First-principles data

r²SCAN+rVV10 gives the etch step (*Ge)2(*GeH)GeF + HCl(g) → (*Ge)(*GeH)GeClF + *GeH (HCl breaking the Ge-Ge back bond) on Ge(100)-(2×1), with one H on each dimer atom (1.28 nm² cell) a Ge-Cl distance at the transition state (a bond that the reaction forms) of 2.92 Å, a Ge-H distance at the transition state (a bond that the reaction forms) of 1.73 Å, a chlorine–hydrogen separation in the transition state for the bond that breaks of 1.94 Å, a TS bond distance of the Ge–Ge bond cleaved in the reaction of 2.91 Å and a lower-bound value of the transition structure's imaginary frequency of 363 cm^-1.